DFT results

When the reaction Al(acac)(CH3)2* → Al(CH3)2* + acac* on Mo(111) (acac: acetylacetonate) is calculated with RPBE//rev-vdW-DF2 (remark: this method puts whole depositions too far uphill), the ΔE_rxn (species adsorbed separately) is -0.31 eV.